DFT results

AlGaN5ScY2 (#8) | DFT (PBE) | electron band mass: 0.37 mₑ
CrGeTe3 (#148), sheet, 2 layers | PBE+D3(BJ) (remark: doubtful: the gap is so narrow that the bands may be inverted) | electron band mass: 0.67 mₑ
Ge2HfO8Sn (#3) | r2SCAN meta-GGA | electron band mass: 0.31 mₑ
HfO6PbSrTi (#47) | DFT (PBE) | electron band mass: 0.73 mₑ
HfZrCl8 (P2) | DFT-LDA | electron band mass: 2.57 mₑ
ordered Hf0.5Zr0.25Ti0.25NBr (#42), sheet, 2 layers | SCAN | electron band mass: 0.37 mₑ
diantimony trisulfide (#62) | GLLB-SC | electron band mass: 0.51 mₑ
CsKAgGaF6 (F-43m) | r2SCAN meta-GGA | electron band mass: 0.48 mₑ
ordered Ga0.4Al0.6As0.4Sb0.4P0.2 (#8) | DFT (PBE) | electron band mass: 0.07 mₑ
ordered Na0.5Li0.5Ta0.5Nb0.5O3 (#146) | r2SCAN meta-GGA | electron band mass: 1.25 mₑ
YScAl3N5 (Cm) | revTPSS | electron band mass: 0.41 mₑ
Cs3BiSbBr9 (P3m1) | r²SCAN+D3(BJ)-ATM | electron band mass: 0.39 mₑ
Ge2O6Ti (#21) | DFT (PBE) (remark: doubtful) | electron band mass: 1.26 mₑ
1T-hafnium(IV) selenide, sheet, 2 layers | PBE+D3(BJ) | electron band mass: 0.32 mₑ
K2AlInTe4 (I-42m) | r2SCAN meta-GGA | electron band mass: 0.36 mₑ
Cu4OS (#215) | DFT (PBEsol) | electron band mass: 0.17 mₑ
ordered Hf0.5Zr0.5O2 (#12), sheet, 2 layers | PBE+D3(BJ) | electron band mass: 1.52 mₑ
ordered Hf0.5Zr0.5SnO4 (#2) | rSCAN | electron band mass: 0.43 mₑ
MoSeS (C2/m), sheet, 2 layers | DFT-LDA | electron band mass: 0.69 mₑ
ordered Cd0.5Zn0.5ClBr (#8), sheet, 2 layers | PBE+D3(BJ) | electron band mass: 0.35 mₑ
ordered Si0.5Ge0.5O2 (#30) | DFT (PBEsol) | electron band mass: 0.32 mₑ
F4GaNa (#63) | r2SCAN meta-GGA | electron band mass: 0.55 mₑ
BiSbI6 (R3), sheet, 3 layers | PBE+D3(BJ) (remark: doubtful: the result may have an error that comes from the set-up or the analysis) | electron band mass: 0.37 mₑ
BiSbSeTe2 (#10), sheet, 2 layers | optB88-vdW | electron band mass: 0.09 mₑ